Simulation summary

r2SCAN run on NbC (P63/mmc), Ta substituting for Nb (site 1 of 2), 1 in 24 finished: density of states within about 0.4 eV of the Fermi level = 0.370 states/eV per atom
PBEsol run on BaRuIn₃ (R3̄m, no. 166), platinum atom occupying a ruthenium lattice site (PtRu), 1/7 substitution finished: density of states within about 0.4 eV of the Fermi level = 0.527 states/eV per atom
HSE06 run on Ta₁₁Nb (Cmmm, no. 65), lead atom occupying a tantalum lattice site (PbTa) (site 2 of 5), 9.09% Pb doping finished: density of states within about 0.4 eV of the Fermi level = 0.687 states/eV per atom
LDA+U run on ScFe₂SnO₆ (R3, no. 146) finished: density of states within about 0.4 eV of the Fermi level = 0.025 states/eV per atom, spin polarisation near the Fermi level = -20.02 %, largest spin moment on one atom = 4.248 μB
SOGGA run on NbPd₉Ag₂ (P4/mmm, no. 123), lithium atom occupying a silver lattice site (LiAg), 1/4 substitution finished: density of states within about 0.4 eV of the Fermi level = 0.825 states/eV per atom
HSE06 run on Ag5BiTe6 (C2/m), neutral Ag-on-Te antisite (site 2 of 2), 36-atom cell finished: density of states within about 0.4 eV of the Fermi level = 0.415 states/eV per atom
PBEsol run on PtSbS (P2₁3, no. 198), bromine atom occupying a sulfur lattice site (BrS), 1/8 substitution finished: density of states within about 0.4 eV of the Fermi level = 0.404 states/eV per atom
PBEsol run on La₅Sn₃O (P6₃/mcm, no. 193), bismuth atom occupying a tin lattice site (BiSn), 1/12 substitution finished: density of states within about 0.4 eV of the Fermi level = 0.707 states/eV per atom
PBEsol run on Co2Pt3Ni (P-3) finished: density of states within about 0.4 eV of the Fermi level = 1.171 states/eV per atom, spin polarisation near the Fermi level = -49.63 %, largest spin moment on one atom = 1.916 μB
HSE06 run on Nb₂Fe (I4/mmm, no. 139) finished: density of states within about 0.4 eV of the Fermi level = 0.500 states/eV per atom, spin polarisation near the Fermi level = 18.94 %, largest spin moment on one atom = 2.531 μB
HSEsol run on MgLaRh4 (F-43m) finished: density of states within about 0.4 eV of the Fermi level = 0.667 states/eV per atom
PBEsol run on NbV₃O₈ (Pm, no. 6), neutral vanadium-site vacancy (v_V) (site 1 of 3), 24 atoms/cell finished: density of states within about 0.4 eV of the Fermi level = 0.294 states/eV per atom, spin polarisation near the Fermi level = 72.26 %, net spin moment of the cell = 3 μB, largest spin moment on one atom = 0.604 μB
r2SCAN+SOC run on CaRu₂Ga₃ (Cmcm, no. 63) finished: density of states within about 0.4 eV of the Fermi level = 0.543 states/eV per atom
PBEsol run on BaPtGaSn₂ (I4mm, no. 107) finished: density of states within about 0.4 eV of the Fermi level = 0.360 states/eV per atom
PBEsol run on Au₄CuInSn₆ (R3, no. 146), neutral gold-site vacancy (VAu) (site 4 of 4), 24 atoms/cell finished: density of states within about 0.4 eV of the Fermi level = 0.404 states/eV per atom
PBEsol run on CaPt₂O₄ (P4₂/mmc, no. 131) finished: density of states within about 0.4 eV of the Fermi level = 0.611 states/eV per atom